Formula & System & Functional & Remark & Result \\
\hline
α-cristobalite SiO$_{2}$(101) surface with 4.9 single silanol groups per nm² & band of the O-H stretch of OH bonded to Si (one mode per cell) at the reacting site before the step Hf-O-H* + ZrCl4 → Hf-O-ZrCl3* + HCl (earlier: HfCl4 binds at O-H and loses Cl as HCl, then H2O replaces the grafted group's Cl with OH, releasing HCl (three times)), cell area 1.6 nm² & rev-vdW-DF2 & - & avg. bond length (stretching bonds) 0.974 Å \\
Si$_{3}$N$_{4}$ (amorphous, surface NH$_{2}$: 4.3 nm⁻², surface NH: 4.3 nm⁻²) & band of the Si-N stretch of NH2 bonded to Si (2 modes per cell) at the reacting site after the step N-H* + Hf(NMe2)4 → N-Hf(NMe2)3* + HNMe2, cell area 1.2 nm² & PBEsol & one small patch, and a learned potential made the glass; the product may have lower forms & avg. bond length (stretching bonds) 1.733 Å \\
clean p(2×2)-reconstructed Si(100) surface with asymmetric dimers & band of the Hf-Cl stretch of Cl bonded to Hf (the higher in wavenumber of 2 such; one mode per cell) at the reacting site before the step HfCl3* → HfCl2* + Cl* (earlier: HfCl4 dissociates at its bond to Cl), cell area 1.2 nm² & r2SCAN+rVV10 & - & avg. bond length (stretching bonds) 2.298 Å; axial component of the bond's Cartesian interatomic force constant 16.1 eV/Å² \\